Relaxed structures from a DFT study of Ti at the Σ3 (112)[1-10] symmetric tilt grain boundary in fcc Rh

They can include metastable forms and reference structures, such as a clean host or a free molecule. Learned potentials proposed many of the starting structures, and made any amorphous part.

A periodic cell (Rh127Ti), relaxed in r2SCAN with the first 24 atoms held:
128
Lattice="5.3749 6.5829 0 -5.3749 6.5829 0 0 0 25.2378" pbc="T T T"
Rh 0.672 1.58 0.533
Rh -2.016 8.163 0.533
Rh 0.672 8.163 0.533
Rh 3.359 8.163 0.533
Rh -3.359 6.036 1.347
Rh -0.672 6.036 1.347
Rh 2.016 6.036 1.347
Rh 4.703 6.036 1.347
Rh -2.016 3.812 1.971
Rh 0.672 3.812 1.971
Rh -2.016 10.395 1.971
Rh 0.672 10.395 1.971
Rh -4.703 7.104 23.267
Rh -2.016 7.104 23.267
Rh 0.672 7.104 23.267
Rh 3.359 7.104 23.267
Rh -0.672 2.744 23.891
Rh 2.016 2.744 23.891
Rh -0.672 9.327 23.891
Rh 2.016 9.327 23.891
Rh -2.016 4.871 24.705
Rh 0.672 4.871 24.705
Rh 3.359 4.871 24.705
Rh 0.672 11.454 24.705
Rh -0.672 1.645 2.82
Rh -3.359 8.23 2.814
Rh -0.672 8.23 2.814
Rh 2.016 8.228 2.821
Rh -4.695 6.025 3.626
Rh -2.016 6.022 3.644
Rh 0.663 6.025 3.625
Rh 3.359 6.022 3.646
Rh -0.67 3.834 4.34
Rh 2.017 3.836 4.334
Rh -0.677 10.419 4.334
Rh 2.012 10.416 4.34
Rh -2.016 8.211 5.144
Rh 0.671 1.649 5.156
Rh 0.67 8.232 5.156
Rh 3.358 8.22 5.161
Rh -3.364 6.042 5.954
Rh -0.671 6.041 5.953
Rh 2.019 6.039 5.962
Rh 4.695 6.039 5.962
Rh -2.016 3.837 6.672
Rh 0.687 3.858 6.662
Rh -2.015 10.428 6.668
Rh 0.656 10.441 6.662
Rh -0.679 1.637 7.478
Rh -3.363 8.23 7.472
Rh -0.671 8.23 7.473
Rh 2.02 8.22 7.479
Rh -4.723 6.039 8.283
Rh -2.016 6.041 8.288
Rh 0.691 6.038 8.283
Ti 3.358 6.028 8.341
Rh -0.672 3.851 8.978
Rh 2.015 3.859 8.967
Rh -0.674 10.442 8.968
Rh 2.012 10.433 8.977
Rh 0.656 1.622 9.811
Rh -2.018 8.232 9.799
Rh 0.684 8.205 9.81
Rh 3.358 8.215 9.798
Rh 1.997 6.071 10.648
Rh 4.719 6.071 10.648
Rh -3.356 6.062 10.652
Rh -0.679 6.062 10.652
Rh -2.018 3.845 11.286
Rh 0.668 3.833 11.271
Rh -2.018 10.43 11.262
Rh 0.672 10.415 11.272
Rh -0.679 1.718 12.094
Rh -3.364 8.297 12.084
Rh -0.671 8.297 12.084
Rh 2.019 8.3 12.093
Rh -3.365 4.992 13.159
Rh -0.673 4.992 13.158
Rh 2.017 4.98 13.159
Rh -0.68 11.563 13.159
Rh -4.705 7.118 13.96
Rh -2.017 7.121 13.958
Rh 0.67 7.118 13.96
Rh 3.357 7.115 13.96
Rh -0.676 2.76 14.599
Rh 2.012 2.755 14.596
Rh -0.673 9.338 14.596
Rh 2.015 9.343 14.598
Rh -2.018 4.932 15.439
Rh 0.669 4.928 15.437
Rh 3.357 4.927 15.442
Rh 0.67 11.511 15.437
Rh -3.361 7.136 16.262
Rh -0.673 7.136 16.262
Rh 2.014 7.136 16.261
Rh 4.701 7.137 16.26
Rh -2.018 2.741 16.958
Rh 0.67 2.74 16.959
Rh -2.017 9.323 16.959
Rh 0.67 9.323 16.958
Rh -3.361 4.93 17.771
Rh -0.674 4.93 17.771
Rh 2.014 4.929 17.769
Rh -0.674 11.512 17.769
Rh -4.704 7.121 18.572
Rh -2.016 7.121 18.571
Rh 0.671 7.12 18.572
Rh 3.359 7.121 18.572
Rh -0.674 2.741 19.287
Rh 2.014 2.741 19.287
Rh -0.673 9.324 19.287
Rh 2.014 9.324 19.287
Rh -2.016 4.933 20.09
Rh 0.671 4.934 20.09
Rh 3.358 4.933 20.09
Rh 0.671 11.516 20.09
Rh -3.36 7.121 20.902
Rh -0.673 7.121 20.902
Rh 2.015 7.121 20.902
Rh 4.703 7.121 20.902
Rh -2.016 2.726 21.595
Rh 0.672 2.726 21.595
Rh -2.016 9.309 21.595
Rh 0.671 9.309 21.595
Rh -3.359 4.935 22.423
Rh -0.672 4.935 22.424
Rh 2.015 4.935 22.423
Rh -0.672 11.517 22.423

A slab (Rh127Ti), relaxed in r2SCAN with the first 24 atoms held:
128
Lattice="5.3749 6.5829 0 -5.3749 6.5829 0 0 0 36.99" pbc="T T F"
Rh -4.706 7.118 16.522
Rh -2.018 7.118 16.522
Rh 0.669 7.118 16.522
Rh 3.356 7.118 16.522
Rh -0.675 2.756 17.149
Rh 2.013 2.756 17.149
Rh -0.675 9.339 17.149
Rh 2.013 9.339 17.149
Rh -2.019 4.884 17.958
Rh 0.669 4.884 17.958
Rh 3.357 4.884 17.958
Rh 0.669 11.467 17.958
Rh 0.669 1.593 19.028
Rh -2.018 8.175 19.028
Rh 0.669 8.175 19.028
Rh 3.356 8.175 19.028
Rh -3.362 6.047 19.837
Rh -0.675 6.047 19.837
Rh 2.013 6.048 19.837
Rh 4.7 6.047 19.837
Rh -2.019 3.826 20.464
Rh 0.669 3.826 20.464
Rh -2.018 10.409 20.464
Rh 0.669 10.409 20.464
Rh -3.363 5.002 6.496
Rh -0.676 5.001 6.496
Rh 2.012 5.001 6.496
Rh -0.676 11.584 6.496
Rh -4.708 7.143 7.215
Rh -2.021 7.143 7.214
Rh 0.667 7.143 7.215
Rh 3.354 7.143 7.215
Rh -0.676 2.734 7.859
Rh 2.011 2.734 7.859
Rh -0.676 9.317 7.859
Rh 2.011 9.317 7.859
Rh -2.019 4.939 8.713
Rh 0.668 4.939 8.713
Rh 3.355 4.939 8.713
Rh 0.668 11.522 8.713
Rh -3.364 7.162 9.508
Rh -0.676 7.162 9.508
Rh 2.011 7.162 9.508
Rh 4.699 7.162 9.508
Rh -2.019 2.76 10.219
Rh 0.669 2.76 10.219
Rh -2.019 9.343 10.22
Rh 0.669 9.343 10.219
Rh -3.362 4.941 11.011
Rh -0.675 4.941 11.011
Rh 2.013 4.941 11.011
Rh -0.675 11.524 11.011
Rh -4.706 7.134 11.807
Rh -2.019 7.134 11.807
Rh 0.669 7.133 11.807
Rh 3.356 7.134 11.807
Rh -0.675 2.757 12.542
Rh 2.013 2.757 12.542
Rh -0.675 9.339 12.542
Rh 2.013 9.339 12.542
Rh -2.019 4.952 13.347
Rh 0.668 4.952 13.348
Rh 3.356 4.953 13.347
Rh 0.669 11.535 13.348
Rh -3.362 7.139 14.148
Rh -0.675 7.139 14.148
Rh 2.012 7.139 14.148
Rh 4.7 7.139 14.149
Rh -2.019 2.741 14.848
Rh 0.669 2.741 14.848
Rh -2.019 9.325 14.848
Rh 0.669 9.324 14.848
Rh -3.362 4.951 15.678
Rh -0.675 4.95 15.678
Rh 2.013 4.95 15.678
Rh -0.675 11.533 15.678
Rh -0.675 1.658 21.312
Rh -3.362 8.243 21.307
Rh -0.675 8.243 21.307
Rh 2.013 8.241 21.313
Rh -4.696 6.036 22.119
Rh -2.019 6.033 22.142
Rh 0.659 6.036 22.119
Rh 3.356 6.031 22.141
Rh -0.672 3.847 22.842
Rh 2.016 3.849 22.837
Rh -0.678 10.432 22.837
Rh 2.01 10.43 22.842
Rh 0.668 1.662 23.645
Rh -2.018 8.226 23.636
Rh 0.669 8.245 23.645
Rh 3.356 8.234 23.649
Rh -3.366 6.051 24.448
Rh -0.672 6.051 24.448
Rh 2.018 6.048 24.453
Rh 4.695 6.047 24.452
Rh -2.019 3.841 25.186
Rh 0.684 3.864 25.178
Rh -2.019 10.438 25.181
Rh 0.655 10.447 25.178
Rh -0.68 1.64 25.981
Rh -3.366 8.237 25.981
Rh -0.672 8.238 25.981
Rh 2.018 8.223 25.981
Rh -4.72 6.049 26.763
Rh 0.682 6.048 26.763
Ti 3.356 6.047 26.84
Rh -2.019 6.053 26.767
Rh -0.676 3.865 27.482
Rh 2.018 3.88 27.475
Rh 2.011 10.447 27.483
Rh -0.683 10.463 27.475
Rh 0.647 1.621 28.28
Rh -2.019 8.231 28.269
Rh 0.688 8.204 28.28
Rh 3.356 8.21 28.276
Rh -3.361 6.027 29.13
Rh -0.678 6.026 29.131
Rh 2.018 6.033 29.13
Rh 4.693 6.034 29.13
Rh 0.663 3.848 29.765
Rh -2.021 3.892 29.784
Rh -2.02 10.445 29.769
Rh 0.67 10.431 29.765
Rh -0.686 1.731 30.507
Rh -3.366 8.297 30.482
Rh -0.67 8.297 30.482
Rh 2.024 8.314 30.506
